Calculated properties

cubic La2O3 (space group Ia-3), interstitial Cl / DD-RSH-CAM / distance from the Cl atom to its nearest neighbour, O (charge +1): 1.86 Å